DFT results

r²SCAN predicts that monoclinic ZnZrNb<sub>2</sub>O<sub>8</sub> in P2, #3 has a rms displacement at 298 K (Zn, a) of 0.084 Å, a rms displacement at 298 K (Zn, b) of 0.103 Å, a rms displacement at 298 K (Zn, c) of 0.078 Å, a rms displacement at 298 K (Zr, a) of 0.065 Å, a rms displacement at 298 K (Zr, b) of 0.076 Å and a rms displacement at 298 K (Zr, c) of 0.074 Å.